oxygen vacancy with 2 incorporated hydrogen atoms near the interface of monoclinic HfO₂(001) on amorphous SiO₂ (0.2 Å into the monoclinic HfO2 from interface 1) was studied in TASK (remark: one site in one model; the passivant doesn't stay bonded at the defect; the defect moves or rebonds away from this site; a nearby site is lower; a lower state of another sort isn't counted; includes a wider rearrangement of the stack; the same calculation in HSE06 missed its lab check), where its E(+4/+2) − Ev, m-HfO₂ equals 2.98 eV.